First-principles data

Au2Rb2Cs2HCl (P2/m, No. 10) by DFT-PBEsol -> G_VRH 5.62 GPa, VRH-averaged elastic modulus E 14.51 GPa, Γ-point frequency of the computational cell's topmost phonon branch 496.8 cm⁻¹, alloy formation enthalpy from the P2/m parent compounds Cs4Au2HCl and Rb4Au2HCl 2.765 meV/atom, Poisson's ratio (Voigt–Reuss–Hill average) 0.289, isotropic aggregate V_P 2.006 km/s
Pt10SnGe (P-1) by PET-OMAD-S (machine-learned potential) -> G_VRH 40.89 GPa, VRH-averaged elastic modulus E 115.8 GPa, Γ-point frequency of the computational cell's topmost phonon branch 203.1 cm⁻¹, alloy formation enthalpy from the C2/m parent compounds Pt5Ge and Pt5Sn 15.74 meV/atom, Poisson's ratio (Voigt–Reuss–Hill average) 0.416, isotropic aggregate V_P 3.846 km/s
WPtCu intermetallic (P4/nmm, No. 129) by MACE-MPA-0 (machine-learned potential) -> G_VRH 74.63 GPa, VRH-averaged elastic modulus E 198.9 GPa, C11 369.3 GPa, C12 151.1 GPa, C13 142.2 GPa, C33 228.3 GPa
MgCd3Se2Te2 (Amm2) by PET-MAD-S 1.6 (machine-learned potential) -> G_VRH 13.96 GPa, VRH-averaged elastic modulus E 37.67 GPa, Poisson's ratio (Voigt–Reuss–Hill average) 0.349, isotropic aggregate V_P 3.430 km/s, polycrystalline transverse sound velocity 1.652 km/s, Debye temperature Θ_D from the average sound velocity 175.2 K
ZrV2N3 (P4/mmm) by PET-OMat-S (machine-learned potential) -> G_VRH 129.9 GPa, VRH-averaged elastic modulus E 330.9 GPa, C11 417.1 GPa, C12 212.9 GPa, C13 116.3 GPa, C33 471.8 GPa
MnCu2SiSe4 (I-42m, No. 121) by LC-ωPBE -> G_VRH 28.11 GPa, VRH-averaged elastic modulus E 74.85 GPa, C11 100.9 GPa, C12 66.73 GPa, C13 60.02 GPa, C33 92.55 GPa
LiGeAs (R-3m, No. 166) by rVV10 -> G_VRH 26.43 GPa, VRH-averaged elastic modulus E 64.66 GPa, C11 86.04 GPa, C12 30.80 GPa, C13 18.85 GPa, C33 53.95 GPa
VNbMgO2F8 (Cm, No. 8) by rVV10 -> G_VRH 9.02 GPa, VRH-averaged elastic modulus E 24.13 GPa, Γ-point frequency of the computational cell's topmost phonon branch 1065 cm⁻¹, alloy formation enthalpy from the C2/m parent compounds MgV2O2F8 and MgNb2O2F8 2.540 meV/atom, Poisson's ratio (Voigt–Reuss–Hill average) 0.337
ScIn3GaN5 (R3m) by PET-MAD-S 1.6+D3(BJ) (machine-learned potential) -> G_VRH 56.10 GPa, VRH-averaged elastic modulus E 149.3 GPa, C11 241.3 GPa, C12 105.7 GPa, C13 87.27 GPa, C33 281.3 GPa
niobium vanadium nitride NbVN (P4/nmm, No. 129) by SevenNet-l3i5 (machine-learned potential) -> G_VRH 120.7 GPa, VRH-averaged elastic modulus E 305.7 GPa, C11 346.1 GPa, C12 176.2 GPa, C13 119.5 GPa, C33 442.5 GPa
KAlSe2O8 (C2/m) by SevenNet-0 (machine-learned potential) -> G_VRH 21.41 GPa, VRH-averaged elastic modulus E 52.89 GPa, Poisson's ratio (Voigt–Reuss–Hill average) 0.235, isotropic aggregate V_P 4.391 km/s, polycrystalline transverse sound velocity 2.583 km/s, Debye temperature Θ_D from the average sound velocity 344.2 K
BaCuIn5 intermetallic (P4/mmm, No. 123) by MACE-MPA-0 (machine-learned potential) -> G_VRH 18.21 GPa, VRH-averaged elastic modulus E 46.86 GPa, C11 59.40 GPa, C12 26.05 GPa, C13 23.58 GPa, C33 64.09 GPa
Lu2CoNi3 intermetallic (R-3m, No. 166) by PET-OMat-S (machine-learned potential) -> G_VRH 53.23 GPa, VRH-averaged elastic modulus E 140.3 GPa, C11 204.5 GPa, C12 95.69 GPa, C13 85.08 GPa, C33 216.6 GPa
Y2CuIr intermetallic (P4/mmm, No. 123) by PET-OMAD-S (machine-learned potential) -> G_VRH 40.27 GPa, VRH-averaged elastic modulus E 106.9 GPa, Γ-point frequency of the computational cell's topmost phonon branch 193.2 cm⁻¹, alloy formation enthalpy from the Pm-3m parent compounds YIr and YCu -42.14 meV/atom, Poisson's ratio (Voigt–Reuss–Hill average) 0.328, isotropic aggregate V_P 4.135 km/s
Mo2SSe2Te (R3m) by MACE-MPA-0+D3(BJ) (machine-learned potential) -> G_VRH 28.99 GPa, VRH-averaged elastic modulus E 74.66 GPa, C11 171.3 GPa, C12 35.40 GPa, C13 27.34 GPa, C33 63.72 GPa
NaBeP (P4/nmm) by PET-OMat-S+D3(BJ) (machine-learned potential) -> G_VRH 41.38 GPa, VRH-averaged elastic modulus E 100.2 GPa, C11 139.1 GPa, C12 19.23 GPa, C13 30.24 GPa, C33 89.91 GPa